DFT results

Calculations on a Zn atom (neighbours O at 1.96, 2.02, 2.08 and 2.10 Å; H at 1.97 Å; nearest metal Ga at 3.26 Å; 1.97 Å from the defect) at interstitial H (charge 0; as H on metal; nearest metals Zn at 1.8 Å, Zn at 2.0 Å, In at 2.3 Å, Ga at 2.7 Å and Ga at 3.1 Å) in a-InGaZnO4 (cooling rate 270 K/ps) with LAK on r2SCAN geometries (remark: a learned potential made the glass; the isotropic part lacks core polarization; this form is never the stable one in HSE06) yield an isotropic ⁶⁷Zn hyperfine coupling of -10.2 MHz, a principal ⁶⁷Zn hyperfine value (smallest in size) of -2.7 MHz, a principal ⁶⁷Zn hyperfine value (middle in size) of -11.9 MHz and a principal ⁶⁷Zn hyperfine value (largest in size) of -16.1 MHz.

Calculations on a vacancy on the O sublattice paired with a Mg dopant on a Hf site in monoclinic HfO2 (lowest formation energy configuration for each q) with DD-r2SCAN (remark: the supercell may bias an open shell's anisotropy; a doubtful electronic state; not checked against measurements) yield a slope of the formation energy with tensile biaxial strain in the (001) plane (charge -1, Fermi level at the valence band top) of 2 meV/% and a slope of the formation energy with tensile strain under uniaxial stress along [100] (charge -1, Fermi level at the valence band top) of -56 meV/%.